Simulation summary

monoclinic HfO2 (P21/c), F on O's site next to La on Hf's site, charge -1, spin 1/2, on the O site with 3 Hf at a mean 2.08 Å, about C1 symmetry, nucleus: F with 2 Hf at 2.12 to 2.20 Å, 1 La at 2.34 Å and 1 O at 2.42 Å, part of the defect, 2.12 Å from the atom with the most spin
functional: r2SCAN on HSE06 geometries
remark: this charge is never the stable one; in a test radical the isotropic part was over 25% off the all-electron value
isotropic part of the fluorine-19 hyperfine coupling: 18.5 MHz
axial component b of the fluorine-19 hyperfine interaction (A∥ = a_iso + 2b): 6.15 MHz

rock-salt MgO, (Ti_{Mg} + B_{Mg}) complex, charge -1, spin 1, about Cs symmetry, nucleus: O with 5 Mg at 1.96 to 2.06 Å, 4.79 Å from the atom with the most spin
functional: r2SCAN on HSE06 geometries
remark: in a test radical the isotropic part was over 25% off the all-electron value
isotropic part of the ¹⁷O hyperfine tensor: -28.1 MHz
anisotropic ¹⁷O hyperfine coupling constant b (A∥ = a + 2b): -3.70 MHz

monoclinic ZrO2 (P21/c), Ge on Zr's site next to Hf on Zr's site, charge -1, spin 1/2, about C1 symmetry, nucleus: O with 1 Ge at 1.84 Å and 2 Zr at 2.10 to 2.18 Å, 1.84 Å from the atom with the most spin
functional: HSE06
remark: this charge is never the stable one
isotropic part of the ¹⁷O hyperfine tensor: -63.7 MHz
anisotropic ¹⁷O hyperfine coupling constant b (A∥ = a + 2b): -13.1 MHz
e²qQ/h for ¹⁷O: -4.66 MHz
quadrupolar asymmetry parameter η_Q: 0.31
atomic spin population (Voronoi partitioning): 0.079 electrons
integrated s spin density inside the atomic PAW sphere: 0.008 electrons

Ni (Fm-3m), (243) surface, unreconstructed, vicinal to (111)
functional: RPBE on rescaled PBEsol geometries
remark: not checked against measurements
γ_surf: 1.95 J/m2
lab value: Ni (fcc, Fm-3m): mean surface energy = 2.27 J/m² (value for 0 K)

the reaction Ir(CH2CHCH2)3* → Ir(CH2CHCH2)2(CH2CCH2)* + H* on Ir(211) precovered with 7.7 CO per nm², 1.82 nm² cell
functional: harmonic transition-state theory on r2SCAN+rVV10//rev-vdW-DF2
remark: the same calculation in rev-vdW-DF2 missed its lab check on clean surfaces' barriers; any barrier to entering the layer is left out; may be too fast, as any rise to the separated fragments isn't counted
log10 of the reactive sticking coefficient at 300 °C, neglecting site blocking by the layer: 0.0

the reaction MoO2I2* → MoOI2* + O* on Mo(321) precovered with 12.6 NH per nm², 1.11 nm² cell
functional: harmonic transition-state theory on RPBE//rev-vdW-DF2
remark: the barrier may be too high, as the path starts above the reactants' lowest state; the layer rearranges into a higher form than its reference, and a lower one may exist; may be too fast, as any rise to the separated fragments isn't counted
log10 of the reactive sticking coefficient at 300 °C, neglecting site blocking by the layer: 0.0

Pca2₁ HfO2 with 6.25% Gd on cation sites, compensated by vacancies on 1.56% of O sites, epitaxially strained to the (111) plane of the polar phase at 0% biaxial strain, in its own lowest-energy orientation, single Hf30Gd2O63 SQS
functional: PBEsol
remark: not checked against measurements
ΔE relative to the polar Pca2_1 film: 0.0 meV per formula unit

Mo(CO)6/GaN(0001) with OH and H2O on the top-layer Ga atoms in a 3:1 ratio, not dissociated, surface concentration 0.95E14 cm-2
functional: HSE06-D3//r2SCAN+rVV10
remark: not checked against measurements; the slab has an unscreened polarization field; the surface is metastable, as it has a lower form
energy of adsorption, negative when adsorption is favorable: -0.45 eV

interstitial Al in amorphous GeSe, q = +3, ensemble mean over amorphous models, lowest-energy site in each
functional: r2SCAN
remark: a learned potential made the glass
Al Bader charge: 2.16 e
M_tot: 0.0 μB

BSG dielectric containing four boron atoms per 15 silicon atoms (represented by Si30B8O72), reaction Si-O + HCl → Si-Cl + H-O of one molecule with one Si-O bond, one 1.63 Å bond screened for low product energy, nearest neighbours 4 O for the attacked Si and 1 B plus 1 Si for the leaving O, whose bond angle is 137°
functional: PBE0-D3(BJ) on r2SCAN+rVV10 geometries
remark: not checked against measurements; the glass is a bond-switching model
E(pre-reaction complex) − E(empty glass) − E(free molecule): 0.67 eV

HfSiO4 (I41/amd), Al on Si's site next to F on O's site, charge +1, spin 1/2, about C1 symmetry
functional: HSE06
net spin magnetization summed over all Al sites: 0.00 electrons
net spin magnetization summed over all F sites: 0.00 electrons
net spin magnetization summed over all Hf sites: -0.02 electrons
net spin magnetization summed over all O sites: 1.02 electrons
net spin magnetization summed over all Si sites: 0.00 electrons

interstitial O in amorphous In-Ga-Zn oxide (In:Ga:Zn = 1:4:1), at a site where it rests at charge 0 as a peroxide ion, with O bonded to Ga at 1.94 Å, In at 2.22 Å, and O bonded to Ga at 1.93 Å, Ga at 2.27 Å
functional: r2SCAN
remark: a learned potential made the glass; not checked against measurements, and a related check on crystals missed; a single hole may be bound too weakly; one site in one model; a lower form of another sort isn't counted
effective correlation energy U: -0.39 eV